Computed values

optB86b-vdW gives a bilayer of MoSiGeN4 (N-Ge-N-Mo-N-Si-N from the bottom) on MoSiGeN4 (N-Si-N-Mo-N-Ge-N from the bottom) midway between AbBcBbA BaAcAaB and AbBcBbA CbBaBbC stacking (sites lettered from the bottom, anions in capitals) (remark: not checked against measurements) a ΔE relative to AbBcBbA BaAcAaB stacking of 28.05 meV per unit cell and an interlayer separation measured between the facing planes of atoms of 2.967 Å.
HSE06-D3(BJ) on r2SCAN+rVV10 geometries gives a bilayer of MoSiGeN4 (N-Si-N-Mo-N-Ge-N from the bottom) on MoSi2N4 in AbBcBbA CbBaBbC stacking (sites lettered from the bottom, anions in capitals, strained to a common lattice) (remark: not checked against measurements; sensitive to the layer spacing, which this method didn't relax) a ΔE relative to AbBcBbA BaAcAaB stacking of 64.08 meV per unit cell.
rev-vdW-DF2 gives a bilayer of WSiGeN4 (N-Si-N-W-N-Ge-N from the bottom) on WSi2N4 in AbBcBbA AcCbCcA stacking (sites lettered from the bottom, anions in capitals, strained to a common lattice) (remark: not checked against measurements) a ΔE relative to AbBcBbA BaAcAaB stacking of 79.74 meV per unit cell, an interlayer separation measured between the facing planes of atoms of 3.477 Å and an electrostatic potential step Δφ across the slab (vacuum above minus below) of -545.1 mV.
r2SCAN+rVV10 predicts that a bilayer of WSiGeN4 (N-Si-N-W-N-Ge-N from the bottom) on WSiGeN4 (N-Ge-N-W-N-Si-N from the bottom) with its upper layer shifted 5/12 of the cell's long diagonal from AbBcBbA AcCbCcA stacking (sites lettered from the bottom, anions in capitals, AbBcBbA BaAcAaB is at 1/3) (remark: not checked against measurements) has a ΔE relative to AbBcBbA BaAcAaB stacking of 17.52 meV per unit cell and an interlayer separation measured between the facing planes of atoms of 2.944 Å.